Calculated properties

non-crystalline Y<sub>2</sub>Si<sub>2</sub>O<sub>7</sub>, one Ne atom, at one cell's bottleneck, in a ring of 2 Y, 2 Si and 4 O atoms, centred 1.53 Å from the nearest atom of the undisturbed glass, closest contact Ne to O 2.32 Å, at the transition state
functional: r2SCAN+rVV10
remark: a learned potential made the glass; bonds of the glass change
neon partial charge from Bader analysis: -0.05 e
max. glass-atom displacement: 1.00 Å
distortion energy of the glass matrix: 0.95 eV